DFT results

Formula & Case & Method & Remark & Result \\
\hline
the gas-phase reaction Mo(NMe2)4 → MoH(NMe2)3 + MeN=CH2 & - & transition-state theory on r²SCAN-D4//PBE0-D3(BJ) & not checked against measurements; the saddle lies below the separated products; a ground state's spin is unsure; the products need a change of spin & log10 k_uni (s⁻¹) in the high-pressure limit at 200 °C 2.3; log10 k_uni (s⁻¹) in the high-pressure limit at 300 °C 4.7; log10 k_uni (s⁻¹) in the high-pressure limit at 400 °C 6.1 \\
gadolinium-doped wurtzite Al₀.₈₃Sc₀.₁₇N (2.08% of cation sites) & stress-free, one quasi-random Al39Sc8GdN48 cell & r²SCAN+rVV10 & - & cell volume normalized per cation site 22.18 Å^3; c/a lattice parameter ratio 1.575; ⟨u⟩ 0.3865 \\